* Li$_3$Lu$_3$SeS$_5$ in Cm, monoclinic: PBEsol v$_L$ (polycrystal) 4.197 km/s, v$_t$ (polycrystal) 2.483 km/s, Debye temperature from elastic wave velocities 306.1 K